{"formula": "4H-zinc(II) selenide", "case": "conduction electrons", "xc": "HSE06 + spin-orbit coupling", "Seebeck coefficient at 600 K (doping 1e+18 per cm³) [μV/K]": -330, "Seebeck coefficient at 600 K (doping 1e+19 per cm³) [μV/K]": -150, "Seebeck coefficient at 600 K (doping 1e+20 per cm³) [μV/K]": -45}
{"formula": "Sr₂P₄O₁₂·6H₂O", "sg": "P1̄", "case": "conduction electrons", "xc": "HSE06 + spin-orbit coupling", "Seebeck coefficient at 600 K (doping 1e+18 per cm³) [μV/K]": -496, "Seebeck coefficient at 600 K (doping 1e+19 per cm³) [μV/K]": -301, "Seebeck coefficient at 600 K (doping 1e+20 per cm³) [μV/K]": -126}
{"formula": "CaBiO₃", "sg": "P2₁/c", "case": "p-type carriers", "xc": "HSE06 + spin-orbit coupling", "Seebeck coefficient at 600 K (doping 1e+18 per cm³) [μV/K]": 688, "Seebeck coefficient at 600 K (doping 1e+19 per cm³) [μV/K]": 490, "Seebeck coefficient at 600 K (doping 1e+20 per cm³) [μV/K]": 292, "Seebeck coefficient at 600 K (doping 1e+21 per cm³) [μV/K]": 106}
{"formula": "Ba2MgP2", "sg": "Ibam", "case": "electrons", "xc": "r2SCAN + spin-orbit coupling", "remark": "The undoped crystal's own electrons and holes change the coefficient by 10 μV/K or more up to 10¹⁸ per cm³ at 900 K, and the second set's often at heavier doping and lower temperature too. Those values hang on the gap, and on giving electrons and holes the same relaxation time. r2SCAN usually makes a gap too narrow. HSE06 gives these bands a gap of 1.27 eV", "Seebeck coefficient at 600 K (doping 1e+18 per cm³) [μV/K]": -482, "Seebeck coefficient at 600 K (doping 1e+19 per cm³) [μV/K]": -287, "Seebeck coefficient at 600 K (doping 1e+20 per cm³) [μV/K]": -125, "Seebeck coefficient at 600 K (doping 1e+21 per cm³) [μV/K]": -74}
{"formula": "BTON", "sg": "P4/mmm", "case": "p-type carriers", "xc": "HSE06 + spin-orbit coupling", "Seebeck coefficient at 600 K (doping 1e+18 per cm³) [μV/K]": 638, "Seebeck coefficient at 600 K (doping 1e+19 per cm³) [μV/K]": 443, "Seebeck coefficient at 600 K (doping 1e+20 per cm³) [μV/K]": 271, "Seebeck coefficient at 600 K (doping 1e+21 per cm³) [μV/K]": 158}
{"formula": "2H-copper indium oxide", "sg": "P6₃/mmc", "case": "p-type carriers", "xc": "HSE06 + spin-orbit coupling", "Seebeck coefficient at 600 K (doping 1e+18 per cm³) [μV/K]": 830, "Seebeck coefficient at 600 K (doping 1e+19 per cm³) [μV/K]": 632, "Seebeck coefficient at 600 K (doping 1e+20 per cm³) [μV/K]": 434, "Seebeck coefficient at 600 K (doping 1e+21 per cm³) [μV/K]": 237}
{"formula": "ScGeSe₃", "sg": "Cmc2₁", "case": "p-type carriers", "xc": "HSE06 + spin-orbit coupling", "Seebeck coefficient at 600 K (doping 1e+18 per cm³) [μV/K]": 4, "Seebeck coefficient at 600 K (doping 1e+19 per cm³) [μV/K]": 4, "Seebeck coefficient at 600 K (doping 1e+20 per cm³) [μV/K]": 3, "Seebeck coefficient at 600 K (doping 1e+21 per cm³) [μV/K]": 1}
{"formula": "PbBi₆O₄(PO₄)₄", "sg": "P1̄", "case": "p-type carriers", "xc": "HSE06 + spin-orbit coupling", "Seebeck coefficient at 600 K (doping 1e+18 per cm³) [μV/K]": 736, "Seebeck coefficient at 600 K (doping 1e+19 per cm³) [μV/K]": 538, "Seebeck coefficient at 600 K (doping 1e+20 per cm³) [μV/K]": 341, "Seebeck coefficient at 600 K (doping 1e+21 per cm³) [μV/K]": 152}